First-principles data

1. OH-covered amorphous HfO2 (6.7 nm⁻²) at a HF coverage of 5.0 nm⁻², 1.20 nm² supercell: r2SCAN+rVV10 (remark: a rebuilt layer, which a real surface needn't reach; from a provisional projection; one patch of a glass that a learned potential made) mean ICOHP of the intact Hf–O back bonds before modification, for surface Hf bonded to 1 F of the added atoms -4.81 eV, avg. ICOHP (Hf–O back bonds, intact), after modification, surface Hf bound to 1 added F -4.71 eV